HfTi4N4 (space group I4/m) by r2SCAN+Gutzwiller => quasiparticle mass renormalisation m*/m_DFT within the Gutzwiller approximation (GA) 1.06, Sommerfeld coefficient γ per formula unit in the Gutzwiller approximation 10.3 mJ/(mol K²), RMS local magnetic moment along one axis on the most magnetic site (Gutzwiller approximation) 1.44 μB